We ran RPBE//rev-vdW-DF2 on the reaction HfHCp(NH)Cl* → HfCp(NH)Cl* + H* on Hf/N-terminated HfN(100) and found that its activation barrier from the adsorbed reactant is 0.84 eV.
We ran rev-vdW-DF2 on cleavage of adsorbed cyclo[CH(SiI$_{2}$)CHCHCHCH] into adsorbed cyclopentadienyl and adsorbed SiI$_{2}$ on the mixed Co/Si-terminated CoSi$_{2}$(110) surface (remark: this method missed its lab check; further bonds break past the saddle) and found that its activation barrier from the adsorbed reactant is 0.73 eV.